{"compound": "tetragonal sodium zinc pyrophosphate (Na2ZnP2O7)", "space_group": "P42/mnm, No. 136", "method": "r²SCAN", "energy above hull [meV/atom]": 9, "cohesive energy [eV/atom]": 4.86, "density [g/cm³]": 3.11}
{"compound": "tetragonal Ni2RuGa3", "space_group": "P4/mmm, No. 123", "method": "r²SCAN", "interband ε2 (0.5 eV)": 40, "interband ε2 (0.75 eV)": 25, "interband ε2 (1 eV)": 25, "interband ε2 (1.25 eV)": 22, "interband ε2 (1.5 eV)": 18, "interband ε2 (2 eV)": 14}
{"compound": "monoclinic Hg2InAlCl4", "space_group": "Cm, No. 8", "method": "r2SCAN+rVV10", "formation energy [eV per atom]": -1.15}
{"compound": "tetragonal Ca2Ru3CuGe4", "space_group": "P-4m2, No. 115", "method": "r²SCAN", "bulk modulus [GPa]": 102}
{"compound": "trigonal NaSrSmCl6", "space_group": "P-31c, No. 163", "method": "r2SCAN+rVV10", "hole mass (in the ab plane) [m_e]": 14, "hole mass (along c) [m_e]": 1.6}
{"compound": "BaRuGe3", "space_group": "I4mm", "method": "r²SCAN", "field gradient Vzz (Ba) [×10²¹ V/m²]": 2.54, "field gradient's asymmetry (Ba)": 0.00, "quadrupole coupling size (Ba) [MHz]": 14.5, "highest NQR line (Ba) [MHz]": 7.25, "field gradient Vzz (Ru) [×10²¹ V/m²]": 3.83, "field gradient's asymmetry (Ru)": 0.00}
{"compound": "CoNiGe2", "space_group": "Pmc21", "method": "r²SCAN", "quadrupole coupling size (Ni) [MHz]": 6.31, "highest NQR line (Ni) [MHz]": 3.26}
{"compound": "Cu3V2O9(O2)", "space_group": "C2/m", "method": "r²SCAN", "log moment slope with log volume": 0.05, "hydrostatic bulk modulus [GPa]": 46.5}
{"compound": "C11H15N5O6", "space_group": "P21", "method": "r2SCAN+rVV10", "hole mass (along a) [m_e]": 4.6, "hole mass (along b) [m_e]": 12}
{"compound": "Li3Mg2BrO6", "space_group": "C2/m", "method": "r²SCAN", "field gradient Vzz (Mg) [×10²¹ V/m²]": 0.43, "field gradient's asymmetry (Mg)": 0.19, "quadrupole coupling size (Mg) [MHz]": 2.05, "highest NQR line (Mg) [MHz]": 0.609, "field gradient Vzz (Br) [×10²¹ V/m²]": -1.77, "field gradient's asymmetry (Br)": 0.55}
{"compound": "YMnIr", "space_group": "Imma", "method": "r²SCAN", "largest spin moment within a sphere [μB]": 3.53, "mean spin splitting in the top 1 eV of filled states [eV]": 0.175, "mean spin splitting in the bottom 1 eV of empty states [eV]": 0.22, "largest spin polarisation of a current [%]": 24, "best other order less best altermagnet [meV per magnetic atom]": 42}
{"compound": "cubic Ag3HfTe4", "space_group": "P-43m, No. 215", "method": "r2SCAN+rVV10", "interband ε2 (0.5 eV)": 11, "interband ε2 (0.75 eV)": 3.5, "interband ε2 (1 eV)": 4.6, "interband ε2 (1.25 eV)": 2.6, "interband ε2 (1.5 eV)": 1.4, "interband ε2 (2 eV)": 0.26}